First-principles data

According to r2SCAN, GaAl$_{6}$N$_{7}$ (Imm2) has a ΔH$_{f}$ of -1.53 eV per atom.